- gaseous TeCl(NHMe): PBE0-D3(BJ) Te-Cl distance (centre to ligand) 2.373 Å, Te-N distance (centre to ligand) 1.963 Å, intrinsic atomic orbital charge on the central Te 0.60 e, Bader charge on the central Te 0.90 e
- gaseous TeCl(OiPr)⁻, doublet, anion of: chloro(isopropoxo)tellurium: ωB97X-D3(BJ) Te-Cl distance 2.677 Å, Te-O distance 2.067 Å, Cl-Te-O angle 177 degrees
- gaseous TeCl(SMe)⁺, doublet, cation of: chloro(methanethiolato)tellurium: ωB97X-D3(BJ) Te-Cl distance 2.256 Å, Te-S distance 2.305 Å, Cl-Te-S angle 101 degrees
- gaseous TeCl(OiPr)⁺, doublet, cation of: chloro(isopropoxo)tellurium: ωB97X-D3(BJ) (remark: the ion is at best metastable) Te-Cl distance 2.248 Å, Te-O distance 1.853 Å, Cl-Te-O angle 102 degrees